DFT results

r2SCAN+DMFT at 300 K with J = 0.3 eV and a fixed double counting, paramagnetic, with an assumed rate for phonons predicts that D03-ordered Fe$_3$Al (j: 0.3, double counting: fixed, bands: r2scan, kelvin: 300) has a paramagnet's resistivity at 300 K by DMFT of 103 μΩ cm.